Fm-3m Ar(111) on P21 Te2O5(001) / r2SCAN+rVV10 with HSE06 band edges / valence band offset ΔEv (positive if lower in Te2O5): -2.73 eV / conduction band offset ΔEc (positive if lower in Te2O5): 4.35 eV
trigonal MgBr2(0001) on rhombohedral Bi2Se3(0001) / r2SCAN+rVV10 / work of separation W_sep: 0.194 J m-2 / smallest cross-interface atomic separation: 3.56 Å / interface dipole potential step ΔV: -0.0729 eV
Fm-3m PbF2(111) on P-3m1 HfS2(0001) / r2SCAN+rVV10 / work of separation W_sep: 0.266 J m-2 / smallest cross-interface atomic separation: 3.06 Å / interface dipole potential step ΔV: 0.223 eV
hexagonal WN(10-10) on cubic BaS(100) / r2SCAN+rVV10 / smallest cross-interface atomic separation: 2.40 Å / interface dipole potential step ΔV: 1.88 eV
Si0.25Ge0.75/Si0.375Ge0.625 on Si0.75Ge0.25(001) / HSE06 + SOC / conduction band offset ΔEc (positive if lower in Si0.25Ge0.75): -0.0465 eV / valence band offset ΔEv (positive if lower in Si0.375Ge0.625): 0.133 eV / calculated band gap of Si0.25Ge0.75: 0.728 eV / calculated band gap of Si0.375Ge0.625: 0.814 eV
rhombohedral Y6WO12(10-11)/monoclinic HfSe3(001) heterostructure / r2SCAN+rVV10 with HSE06 band edges / valence band offset ΔEv (positive if lower in HfSe3): -1.21 eV / conduction band offset ΔEc (positive if lower in HfSe3): 2.38 eV
cubic InP(110)/tetragonal SrS2(001) heterostructure, fit 2 / r2SCAN+rVV10 with HSE06 band edges / valence band offset ΔEv (positive if lower in SrS2): -0.999 eV / conduction band offset ΔEc (positive if lower in SrS2): -1.99 eV
Ti(0001) on Hf-ended SrHfO3(101) (orthorhombic perovskite structure) / r2SCAN+rVV10 with HSE06 band edges / electron barrier height: 1.43 eV
BaSi6 deposited on Si(001) / r2SCAN with HSE06 band edges / electron barrier height: 0.581 eV / hole barrier height: 0.538 eV
Ir4Zn2GaAl (space group P4/mmm) / DFT-r2SCAN / formation energy per atom: -0.53 eV/atom
La on top of a-SiO2 / DFT-r2SCAN (remark: a learned potential made the glass) / effective gate work function φm,eff: 3.22 eV / work function Φ of the detached electrode: 2.75 eV
cubic LaMg3(100) on hexagonal BN(0001), fit 2 / r2SCAN+rVV10 / smallest cross-interface atomic separation: 3.39 Å / interface dipole potential step ΔV: 1.00 eV
cubic MgS(100)/monoclinic LuNbO4(110) heterostructure / r2SCAN+rVV10 with HSE06 band edges / valence band offset ΔEv (positive if lower in LuNbO4): 1.27 eV / conduction band offset ΔEc (positive if lower in LuNbO4): -0.103 eV
Nb2CS2–WSSe monolayer (S side down) interface / r2SCAN+rVV10 with HSE06 band edges (remark: this method failed a lab check: a barrier's change between two contacts, against spectra) / electron barrier height: 1.49 eV / hole barrier height: 0.441 eV
Tc4N (space group P2/m, monoclinic), (001)-oriented surface / DFT-r2SCAN / work function: 4.82 eV
cubic Pt(110) contact to trigonal Mg3Sb2(10-11) / r2SCAN+rVV10 with HSE06 band edges (remark: this method failed a lab check: a barrier's change between two metals on one substrate) / electron barrier height: 0.183 eV / hole barrier height: 0.334 eV